Calculated properties

Calculations on GaZnNO (No. 26) with DFT (r2SCAN) yield an E_f of -1.1 eV per atom.
With SCAN, we obtain for the (100) surface of Ag3PSe4 (Pmn21) (15.7 Å film) an ionization potential of 5.5 eV.
With DFT (PBEsol), we obtain for ZnTaTiC (11-20) (No. 160) (7.7 Å slab) a workfunction of 3.3 eV.
With PET-MAD-S 1.6 (machine-learned potential), we obtain for InBiF6 (No. 148) (remark: doubtful: it relaxed to a cell whose proportions differ from the given one's by over 8%) an E_f of -2.7 eV per atom.